We ran r2SCAN+rVV10 on the (10-10) surface of NiAs-type CoS in P63/mmc (11.4 Å film) and found that its work function is 5.33 eV. When CoS (P63/mmc) is measured, the work function is 4.21 eV (powder, UPS).

When neutral antisite Mo on the Al sublattice (Mo_Al) (next to 3 Al, 12 Co and 1 Mo) in NbMoCo₈Al₂ in P3m1 (36 atoms/cell) is calculated with DFT (r2SCAN), the density of states within about 0.4 eV of the Fermi level is 0.955 states/eV per atom, the spin polarisation near the Fermi level is -39.82 % and the largest spin moment on one atom is 1.840 μB.